{"formula": "NbIr", "sg": "P4/mmm", "case": "Li substituting for Nb, 1 in 16", "xc": "DFT (PBEsol)", "substitution energy [eV]": 1.24}
{"formula": "tetragonal Zn3P2", "case": "Ru dopant on a Zn site (RuZn) (site 3 of 3), 1 out of 24", "xc": "MACE-MPA-0 (machine-learned potential)", "substitution energy [eV]": 1.00}
{"formula": "Sr6RhPt", "sg": "P-31c", "case": "Al substituting for Pt, 1 in 4", "xc": "SevenNet-0 (machine-learned potential)", "substitution energy [eV]": 2.41}
{"formula": "stannite Cu2ZnGeS4", "sg": "I-42m", "case": "O substituting for S, 1 in 16", "xc": "HSE06 hybrid DFT", "remark": "doubtful: it includes the strain energy of another functional's geometry", "substitution energy [eV]": -0.64}
{"formula": "monoclinic Cs2PdSeTe", "sg": "Cm", "case": "As dopant on a Te site (AsTe), 1 out of 7", "xc": "PET-OMat-S (machine-learned potential)", "substitution energy [eV]": 1.22}
{"formula": "tetragonal MoRh3Al2", "sg": "P4/mmm", "case": "Cu dopant on a Rh site (CuRh) (13-fold site), 1 out of 12", "xc": "r2SCAN+rVV10", "substitution energy [eV]": 1.54}
{"formula": "B2 CoGa", "sg": "Pm-3m", "case": "Pd dopant on a Co site (PdCo), 1 out of 16", "xc": "MS-PBEl", "remark": "doubtful: it includes the strain energy of another functional's geometry", "substitution energy [eV]": -0.68}
{"formula": "tetragonal Zr2GaSb3", "sg": "P-4m2", "case": "Zn dopant on a Ga site (ZnGa), 1 out of 4", "xc": "HSE06 hybrid DFT", "substitution energy [eV]": 0.41}